[PBEsol ΔSCF on r²SCAN geometries] monoclinic ZrO2 [P21/c], Al on Zr's site next to N on O's site, charge +2, on the O site with 3 Zr at 2.05 to 2.16 Å, atom: Al with 4 O at 1.82 to 1.91 Å and 1 N at 1.90 Å, part of the defect (remark: such values missed their lab check, which had only other elements): Al 2p binding energy minus that of aluminum substituting for zirconium in charge state -1 = 0.01 eV
[r²SCAN with a full core hole] reduced-density amorphous InGaZnO4 (ρ = 5.53 g cm⁻³), O atom (neighbours Ga at 1.77 Å (which has 4 O), Zn at 1.91 Å (4 O), Zn at 1.94 Å (5 O)), non-defective cell, melt-quench realization 2, spectrum broadened by 1 eV, photon energies calibrated using the experimental ZnO peak (remark: such values missed their lab check; a learned potential made the glass): O K-edge onset energy (σ = 0.25 Mb) = 532.12 eV, O K-edge XAS centroid (528–548 eV) = 538.51 eV, energy position of peak 1 of 2 in the O K-edge X-ray absorption near-edge structure = 535.5 eV, O K-edge absorption peak energy (2nd of 2 peaks) = 537.5 eV
[harmonic transition-state theory on RPBE//rev-vdW-DF2] the reaction Ni(iPr-amd)2* → Ni(iPr-amd)* + iPr-amd* on Al/Ni-terminated NiAl(110) precovered with 0.6 iPr-amd per nm², 1.64 nm² cell, iPr-amd: N,N'-diisopropylacetamidinate (remark: the barrier may be far too high, as the top wasn't joined to the reactant; no saddle, as the path falls straight to the products; may be too fast, as any rise to the separated fragments isn't counted; the reactant is unbound in this method, so this means little): log10 k_f(200 °C) in s⁻¹ = -16.0, log10 k_f(300 °C) in s⁻¹ = -11.8, log10 k_f(400 °C) in s⁻¹ = -8.7
[HSE06] an O vacancy with added H near the interface of amorphous HfO2 on amorphous InGaZn4O7, 0.9 Å into the amorphous InGaZn4O7 from interface 2 (remark: one site in one model; the passivant doesn't stay bonded at the defect; a nearby site is lower; a lower state of another sort isn't counted; includes a wider rearrangement of the stack; not checked against measurements): hydrogen binding energy (positive when bound, relative to the free atom) for E_F at the bottom of the conduction band of amorphous InGaZn4O7 = 3.37 eV
[scalar-relativistic Hartree-Fock] isolated He⁰–Ga⁰ atom pair, state: lowest found, energy reference: free atoms (remark: not checked against measurements): pair interaction energy at an interatomic distance of 1.3 Å = 4.269 eV, pair interaction energy at an interatomic distance of 1.4 Å = 3.073 eV, pair interaction energy at an interatomic distance of 1.5 Å = 2.264 eV, pair interaction energy at an interatomic distance of 1.6 Å = 1.696 eV, pair interaction energy at an interatomic distance of 1.8 Å = 0.980 eV, pair interaction energy at an interatomic distance of 2 Å = 0.572 eV
[r²SCAN+rVV10] hydroxylated monoclinic HfO2(-111), with 2.3 terminal OH and 2.3 bridging OH per nm², reaction (O)2Hf(C5H5)(NMe2)* + H2O → (O)2Hf(C5H5)(OH)* + HNMe2 (co-reactant's ligand exchange; following O-H* + HfCp(NMe2)3 → O-Hf(C5H5)(NMe2)2* + HNMe2 and then O-H* + O-Hf(C5H5)(NMe2)2* → (O)2Hf(C5H5)(NMe2)* + HNMe2; the grafted Hf is bonded to three O of the surface), 1.31 nm² cell: Bader charge of reacting N (TS) = -1.21 e
[r2SCAN] bcc Ta/fcc Cu heterointerface with Ta(110) ∥ Cu(111) as the contact planes, 3 small configurations sampled and the lowest in energy kept, lower crystal first, 2D unit cells matched 10:14, largest strain 1.6%, 9° between the crystals' close-packed rows, about 50% of each interface plane's atoms randomly swapped with the other's (remark: this method missed its lab check; the mixing is imposed, and needn't be stable): work of adhesion of copper on tantalum, including the energy of demixing = 2.61 J m-2
[ωB97M-V//r²SCAN+rVV10] (111) surface of silicon with one H atop every top-layer Si atom, etch step (*Si)3SiH + HF(g) → (*Si)3SiF + H2(g) (HF replacing H), A = 1.15 nm² per surface cell (remark: r2SCAN+rVV10 missed its lab check on barriers): ΔE‡ relative to the adsorbed state = 1.50 eV, transition-state energy relative to the separated reactants = 1.38 eV, reverse activation barrier relative to the adsorbed products = 2.37 eV
[ωB97X-D3(BJ)] gaseous Cu(OEt)⁻, doublet, anion of: ethoxocopper: q_Hirshfeld(Cu) = -0.35 e, Hirshfeld fragment charge of the ethoxido ligand = -0.65 e, Hirshfeld ρ_s(Cu) = 0.92, OEt Hirshfeld spin population = 0.08
[TASK] an O vacancy near the interface of amorphous HfO2 on amorphous SiO2, 5.5 Å into the amorphous HfO2 from interface 1, at a site bonded to 3 Hf (remark: one site in one model; a lower structure may be missing; the same calculation in HSE06 missed its lab check): defect effective U parameter centered on charge state +1 = 0.87 eV
[scalar-relativistic r²SCAN] isolated Zn⁰–Lu⁰ atom pair, energetically most favorable electronic state identified: energy gap between the two lowest electronic configurations found at 1.5 Å = 0.63 eV, energy gap between the two lowest electronic configurations found at 1.6 Å = 0.79 eV, energy gap between the two lowest electronic configurations found at 1.8 Å = 0.68 eV, energy gap between the two lowest electronic configurations found at 2 Å = 0.24 eV, energy gap between the two lowest electronic configurations found at 2.2 Å = 0.11 eV, energy gap between the two lowest electronic configurations found at 2.4 Å = 0.41 eV
[rev-vdW-DF2] Ti(HBr)N(ads) on TiN(100) with N/Ti termination (remark: some starts fell apart, so it may be short-lived): shortest Ti-N distance (adsorbate Ti, surface N) = 1.93 Å, shortest bond from adsorbate Ti to surface Ti = 2.74 Å, shortest N-Ti distance (adsorbate N, surface Ti) = 1.88 Å, Ti–Br bond distance in the adsorbate = 2.67 Å, Br–H bond distance in the adsorbate = 1.51 Å, Ti–N bond distance in the adsorbate = 1.75 Å